Simulation summary

hexagonal intermetallic Y6CoGa2 [#189]
functional: r2SCAN with spin–orbit coupling
m_orb(Co) for M ∥ c: 0.097 μ_B
μ_orb of Co (spins ∥ a): 0.067 μ_B

tetragonal barium yttrium manganese sulfide BaY2MnS5 [#140]
functional: r2SCAN with spin–orbit coupling
m_orb(Mn) for M ∥ c: 0.006 μ_B
μ_orb of Mn (spins ∥ a): 0.007 μ_B